[BEEF-vdW] Mo2In2C [No. 194], +2% isotropic strain within the (0001) plane: D(E) averaged from about 0.2 eV below to about 0.2 eV above EF = 0.623 states/eV per atom, energy relative to the unstrained structure = 10.51 meV/atom, direction-averaged in-plane stress σip (positive for tension) = 4.492 GPa